V2N (P-31m), Cr diffusion by exchange with a vacancy, on V's site, paired with a vacancy of V
functional: RPBE on r2SCAN geometries
remark: not checked against measurements; activation energies built on it missed their lab check
migration barrier (within the (001) plane): 2.44 eV
upper bound on the migration barrier (in all three dimensions): 2.65 eV
top of the highest hop in which the guest moves (above the lowest guest-vacancy pair): 2.44 eV

rhombohedral LaAlO3 (R-3c), Si migration by the interstitial mechanism, path: the lowest for long-range travel, charge 0
functional: DFT (PBEsol)
remark: depends on the cell's size; not checked against measurements
migration barrier: 1.72 eV

RuSi (Pm-3m), Cu diffusion by exchange with a vacancy, on Ru's site, paired with a vacancy of Ru
functional: optB86b-vdW on r2SCAN geometries
remark: not checked against measurements; an upper bound; activation energies built on it missed their lab check
migration barrier (in all three dimensions): 3.38 eV
top of the highest hop in which the guest moves (above the lowest guest-vacancy pair): 1.72 eV

WSi2 (I4/mmm), Pd diffusing interstitially
functional: PBEsol on r2SCAN geometries
remark: not checked against measurements
migration barrier (within the (001) plane): 3.33 eV
upper bound on the migration barrier (in all three dimensions): 3.79 eV

vacancy-mediated diffusion of substitutional W paired with a vacancy on the Al sublattice along the Σ3 (111)[1-10] symmetric tilt boundary of CsCl-type IrAl
functional: RPBE
remark: not checked against measurements
migration barrier (along [1-10]): 1.80 eV
migration barrier (along [11-2]): 1.80 eV
migration barrier in the easiest direction minus the bulk's: -1.80 eV
migration barrier in the easiest direction minus the bulk's, plus the segregation energy: -2.49 eV

MoP (P-6m2), Li diffusing interstitially
functional: PBEsol on r2SCAN geometries
remark: not checked against measurements
migration barrier (along [001]): 2.20 eV
upper bound on the migration barrier (in all three dimensions): 3.20 eV
solution energy at the highest saddle (against bulk Li): 4.05 eV

ZrB2 (P6/mmm), Hf diffusion by exchange with a vacancy, on Zr's site, paired with a vacancy of Zr
functional: DFT (r2SCAN)
remark: not checked against measurements; activation energies built on it missed their lab check
migration barrier (within the (001) plane): 6.22 eV
upper bound on the migration barrier (in all three dimensions): 8.33 eV
top of the highest hop in which the guest moves (above the lowest guest-vacancy pair): 6.22 eV

AlTi2C (P63/mmc), Li diffusing interstitially
functional: PBEsol on r2SCAN geometries
remark: not checked against measurements
migration barrier (within the (001) plane): 0.48 eV
upper bound on the migration barrier (in all three dimensions): 4.49 eV
solution energy at the highest saddle (against bulk Li): 1.59 eV

C (Fd-3m), Ru migration by the interstitial mechanism, path: the lowest for long-range travel, charge 0
functional: hybrid DFT (HSE06)
remark: a change of spin could lower the barrier
migration barrier: 4.34 eV

zinc-blende GaP (F-43m), Be migration by the interstitial mechanism, path: the lowest for long-range travel, charge +2
functional: hybrid DFT (HSE06)
remark: not checked against measurements
migration barrier: 0.99 eV
migration volume (positive if pressure raises the barrier): -1.0 Å³
slope of the migration barrier with tensile biaxial strain in the (001) plane (minimum over orientations): -1 meV/%
slope of the migration barrier with tensile biaxial strain in the (001) plane (maximum over orientations): 10 meV/%
slope of the migration barrier with tensile strain under uniaxial stress along [110] (minimum over orientations): -19 meV/%
slope of the migration barrier with tensile strain under uniaxial stress along [110] (maximum over orientations): 22 meV/%

IrSi (Pnma), Sn migration by the vacancy mechanism, on Si's site, paired with a vacancy of Si, axes b < a < c
functional: optB86b-vdW on r2SCAN geometries
remark: not checked against measurements; an upper bound; activation energies built on it missed their lab check
migration barrier (along [010]): 1.43 eV
upper bound on the migration barrier (in all three dimensions): 2.71 eV
top of the highest hop in which the guest moves (above the lowest guest-vacancy pair): 0.92 eV

zincblende BN, Sn diffusing interstitially, path: the lowest for long-range travel, charge +2
functional: DFT (PBEsol)
remark: not checked against measurements
migration barrier: 6.55 eV

CuAu-I ordered In0.5Ga0.5As, S diffusing interstitially, an ordered alloy, path: the lowest for long-range travel within one plane, charge 0
functional: hybrid DFT (HSE06)
remark: not checked against measurements
migration barrier: 0.89 eV

Pd2Si (P-62m), Ti migration by the interstitial mechanism
functional: PBEsol on r2SCAN geometries
remark: not checked against measurements
migration barrier (along [001]): 2.60 eV
upper bound on the migration barrier (in all three dimensions): 3.77 eV
solution energy at the highest saddle (against bulk Ti): 2.82 eV

MoN (Pnma), Y diffusion by exchange with a vacancy, on Mo's site, paired with a vacancy of Mo, axes b < c < a
functional: DFT (r2SCAN)
remark: not checked against measurements; the perfect host can distort, which makes this less sure; a structure wasn't relaxed in its final electronic state; activation energies built on it missed their lab check
migration barrier (along [010]): 3.40 eV
upper bound on the migration barrier (within the (100) plane): 3.59 eV
upper bound on the migration barrier (in all three dimensions): 3.73 eV
top of the highest hop in which the guest moves (above the lowest guest-vacancy pair): 0.87 eV

RhSi (Pnma), V migration by the vacancy mechanism, on Rh's site, paired with a vacancy of Rh, axes b < a < c
functional: optB86b-vdW on r2SCAN geometries
remark: not checked against measurements; an upper bound; activation energies built on it missed their lab check
migration barrier (along [010]): 2.81 eV
upper bound on the migration barrier (within the (001) plane): 2.91 eV
upper bound on the migration barrier (in all three dimensions): 3.29 eV
top of the highest hop in which the guest moves (above the lowest guest-vacancy pair): 2.06 eV

Ta4N5 (I4/m), Zn diffusing interstitially
functional: DFT (r2SCAN)
remark: not checked against measurements
migration barrier (along [001]): 4.93 eV
upper bound on the migration barrier (in all three dimensions): 5.17 eV
solution energy at the highest saddle (against bulk Zn): 7.19 eV

TiSi (Pnma), Co diffusing interstitially, axes b < c < a
functional: optB86b-vdW on r2SCAN geometries
remark: not checked against measurements
migration barrier (along [010]): 1.73 eV
migration barrier (in all three dimensions): 2.01 eV
solution energy at the highest saddle (against bulk Co): 3.17 eV

diffusion of the interstitial Cu along the Σ9 (221)[1-10] symmetric tilt grain boundary in rock-salt TiN
functional: DFT (r2SCAN)
remark: not checked against measurements
migration barrier (along [1-10]): 1.39 eV

OsAl (Pm-3m), Sb migration by the vacancy mechanism, on Al's site, paired with a vacancy of Al
functional: RPBE on r2SCAN geometries
remark: not checked against measurements; an upper bound; activation energies built on it missed their lab check
migration barrier (in all three dimensions): 3.71 eV
top of the highest hop in which the guest moves (above the lowest guest-vacancy pair): 3.43 eV

AlAs, Ti diffusing interstitially, path: the lowest for long-range travel, charge +1
functional: DFT (PBEsol)
remark: not checked against measurements
migration barrier: 1.90 eV
migration volume (positive if pressure raises the barrier): 12.2 Å³
slope of the migration barrier with tensile biaxial strain in the (001) plane: -55 meV/%
slope of the migration barrier with tensile strain under uniaxial stress along [110] (minimum over orientations): -39 meV/%
slope of the migration barrier with tensile strain under uniaxial stress along [110] (maximum over orientations): -14 meV/%

TiC (Fm-3m), Bi diffusion by exchange with a vacancy, on C's site, paired with a vacancy of C
functional: PBEsol on r2SCAN geometries
remark: not checked against measurements; activation energies built on it missed their lab check
migration barrier (in all three dimensions): 3.15 eV
top of the highest hop in which the guest moves (above the lowest guest-vacancy pair): 1.81 eV

MoC (P-6m2), In diffusion by exchange with a vacancy, on C's site, paired with a vacancy of C
functional: DFT (r2SCAN)
remark: not checked against measurements; an upper bound; activation energies built on it missed their lab check
migration barrier (within the (001) plane): 2.62 eV
upper bound on the migration barrier (in all three dimensions): 4.44 eV
top of the highest hop in which the guest moves (above the lowest guest-vacancy pair): 2.00 eV

diffusion of the interstitial H along the Σ11 (113)[1-10] symmetric tilt grain boundary in L12 Al3Sc
functional: RPBE
remark: not checked against measurements
migration barrier (along [1-10]): 0.57 eV
migration barrier (along [33-2]): 0.77 eV
migration barrier in the easiest direction minus the bulk's: 0.42 eV
migration barrier in the easiest direction minus the bulk's, plus the segregation energy: -0.31 eV

Nb4N3 (I4/mmm), vanadium diffusion by exchange with a vacancy, on Nb's site, paired with a vacancy of Nb
functional: PBEsol on r2SCAN geometries
remark: not checked against measurements; activation energies built on it missed their lab check
migration barrier (within the (001) plane): 3.17 eV
upper bound on the migration barrier (in all three dimensions): 4.15 eV
top of the highest hop in which the guest moves (above the lowest guest-vacancy pair): 3.13 eV

Al3Ru2 (I4/mmm), Fe diffusion by exchange with a vacancy, on Al's site, paired with a vacancy of Al
functional: PBEsol on r2SCAN geometries
remark: not checked against measurements; an upper bound; activation energies built on it missed their lab check
migration barrier (within the (001) plane): 0.85 eV
upper bound on the migration barrier (in all three dimensions): 3.03 eV
top of the highest hop in which the guest moves (above the lowest guest-vacancy pair): 0.67 eV

W (Im-3m), Rh diffusion by exchange with a vacancy, on W's site, paired with a vacancy of W
functional: optB86b-vdW on r2SCAN geometries
remark: not checked against measurements
migration barrier (in all three dimensions): 1.67 eV
top of the highest hop in which the guest moves (above the lowest guest-vacancy pair): 0.96 eV
solute-vacancy binding energy (positive if they attract): 0.58 eV

diffusion of the pair of substitutional Zr and a vacancy on Ru sites in bulk CsCl-type RuAl
functional: RPBE
remark: not checked against measurements
migration barrier: 2.33 eV

diffusion of the Si self-interstitial along the coincidence interface of B20 CoSi(001) with TiN(001), matched at 4:9 surface cells, rotated by 0°, TiN strained by -2.4% and -2.4%
functional: DFT (PBEsol)
remark: the same calculation in r2SCAN missed its lab check; an idealized interface; not relaxed in its magnetic state; the interface was relaxed in a higher electronic state
migration barrier (along [100]): 2.16 eV
migration barrier (along [010]): 1.55 eV

baddeleyite (ZrO2), vanadium diffusing interstitially, path: the lowest for long-range travel along one line, charge +2
functional: hybrid DFT (HSE06)
remark: not checked against measurements
migration barrier: 2.33 eV

AlTa2C (P63/mmc), Rh diffusing interstitially
functional: DFT (r2SCAN)
remark: not checked against measurements
migration barrier (within the (001) plane): 0.60 eV
upper bound on the migration barrier (in all three dimensions): 9.67 eV
solution energy at the highest saddle (against bulk Rh): 0.80 eV

Hf (P63/mmc), Mg diffusion by exchange with a vacancy, on Hf's site, paired with a vacancy of Hf
functional: RPBE on r2SCAN geometries
remark: not checked against measurements
migration barrier (within the (001) plane): 0.93 eV
upper bound on the migration barrier (in all three dimensions): 1.04 eV
top of the highest hop in which the guest moves (above the lowest guest-vacancy pair): 0.84 eV
solute-vacancy binding energy (positive if they attract): 0.02 eV